Simulation summary

We ran r²SCAN+rVV10 on amorphous Zn74Mg26 oxide (remark: a learned potential made the glass) and found that its density is 4.87 g/cm³.
When melt-quenched amorphous SiO2–BaO–B2O3 (73.8 mol% SiO2, 23.6 mol% BaO, 2.6 mol% B2O3) is calculated with r²SCAN+rVV10 (remark: a learned potential made the glass), the density is 3.146 g/cm³, the Young's modulus is 50.411 GPa, the mean coordination of the cations is 4.674, the mean bond length is 2.037 Å and the formation energy is -3.038 eV/atom.
When a-Fe76Si8B16 (at.%) is calculated with r²SCAN (remark: a learned potential made the glass), the density is 7.13 g/cm³.
When melt-quenched amorphous TiO2–SiO2–La2O3–HfO2 (64.5 mol% TiO2, 21.5 mol% SiO2, 7.5 mol% La2O3, 6.5 mol% HfO2) is calculated with r²SCAN+rVV10 (remark: a learned potential made the glass), the density is 4.424 g/cm³, the Young's modulus is 105.118 GPa, the mean coordination of the cations is 5.562, the mean bond length is 2.014 Å and the formation energy is -3.338 eV/atom.